First-principles data

| Compound | System | Method | Remark | Surface-normal component of the infrared intensity per cell [km/mol] |
|---|---|---|---|---|
| amorphous InGaZnO4 with 6.9 OH per nm² | band of the rock of CH3 bonded to C (the 2nd highest in wavenumber of 3 such; 2 modes per cell) at the reacting site before the step O-SiH2(NHtBu)* + H2O → O-SiH2(OH)* + tBuNH2 (earlier: SiH2(NHtBu)2 binds at O-H and loses NHtBu as tBuNH2), 1.2 nm² cell | r²SCAN+rVV10 | not checked against measurements; one small patch, and a learned potential made the glass | 1.6 |
| α-cristobalite SiO2(101) with 4.9 single silanols per nm² | band of the O-H stretch of OH bonded to Mo (one mode per cell) at the reacting site after the step O-MoCl3(OH)* + H2O → O-MoCl2(OH)2* + HCl (earlier: MoCl5 binds at O-H and loses Cl as HCl, then H2O replaces the grafted group's Cl with OH, releasing HCl), 1.6 nm² cell | r²SCAN+rVV10 | not checked against measurements; the product may have lower forms | 1.0 |